LaYS2 (lanthanum yttrium sulfide) (R3m); DFT-r2SCAN; per-atom electron population of the occupied La(5d) states: 2.2; per-atom electron population of the occupied La(4f) states: 0.2; EF-referenced center of mass of the occupied La 4f partial DOS: -2.87 eV; per-atom electron population of the occupied Y(4d) states: 2.0; per-atom electron population of the occupied S(3p) states: 4.6; EF-referenced center of mass of the occupied S 3p partial DOS: -4.94 eV
Mn(SO4)F (P-1); r²SCAN+U; per-atom electron population of the occupied F(2p) states: 5.6; centre of gravity of the occupied F 2p states with respect to the top of the valence band: -3.64 eV
Cs2V2O6·H2O (Pbcm); DFT-r2SCAN; per-atom electron population of the occupied H(1s) states: 0.3; centre of gravity of the occupied H 1s states with respect to the top of the valence band: -5.88 eV
Ce4SiBr6 (Pbam); r²SCAN+U; per-atom electron population of the occupied Ce(5d) states: 1.9; EF-referenced center of mass of the occupied Ce 5d partial DOS: -3.16 eV; per-atom electron population of the occupied Ce(4f) states: 1.2; EF-referenced center of mass of the occupied Ce 4f partial DOS: -1.40 eV; per-atom electron population of the occupied Si(3p) states: 3.0; EF-referenced center of mass of the occupied Si 3p partial DOS: -1.70 eV
intermetallic Ti4MnIn3 (P4/mmm); DFT-r2SCAN; per-atom electron population of the occupied Ti(3d) states: 2.9; EF-referenced center of mass of the occupied Ti 3d partial DOS: -1.57 eV; per-atom electron population of the occupied Mn(3d) states: 6.0; EF-referenced center of mass of the occupied Mn 3d partial DOS: -1.88 eV; per-atom electron population of the occupied In(5s) states: 1.1; EF-referenced center of mass of the occupied In 5s partial DOS: -6.30 eV
Fe5O2F8 (P21); r²SCAN+U; per-atom electron population of the occupied Fe(3d) states: 5.9; centre of gravity of the occupied Fe 3d states with respect to the top of the valence band: -4.86 eV; per-atom electron population of the occupied O(2p) states: 5.2; centre of gravity of the occupied O 2p states with respect to the top of the valence band: -3.65 eV; per-atom electron population of the occupied F(2p) states: 5.7; centre of gravity of the occupied F 2p states with respect to the top of the valence band: -5.84 eV
KGe2N3 (Cmc21); DFT-r2SCAN; per-atom electron population of the occupied N(2p) states: 4.4; centre of gravity of the occupied N 2p states with respect to the top of the valence band: -2.92 eV
Au5Zn7 (C2/m); DFT-r2SCAN; per-atom electron population of the occupied Au(5d) states: 9.8; EF-referenced center of mass of the occupied Au 5d partial DOS: -5.15 eV; per-atom electron population of the occupied Zn(3d) states: 10; EF-referenced center of mass of the occupied Zn 3d partial DOS: -7.73 eV